Compound & System & Functional & Remark & Spin-up minus spin-down s-electron count in the atomic PAW sphere [electrons] & p spin population ρ$_{p}$ inside the atom's PAW sphere [electrons] & d component of the site-projected spin magnetisation (PAW sphere) [electrons] \\
\hline
low-density a-InGaZnO$_{4}$ model with ρ = 5.24 g·cm⁻³ & In atom (neighbours O at 2.06, 2.10, 2.13, 2.18 and 2.29 Å; H at 2.18 Å; nearest metal Zn at 3.16 Å; 2.18 Å from the defect) at interstitial H (charge 0; as H on metal; nearest metals Zn at 1.7 Å, In at 2.2 Å, Zn at 2.5 Å, Ga at 2.8 Å and In at 3.1 Å) & HSE06 on r²SCAN geometries & a learned potential made the glass; the structure isn't a minimum in HSE06; this form is never the stable one in HSE06 & -0.005 & -0.002 & 0.010 \\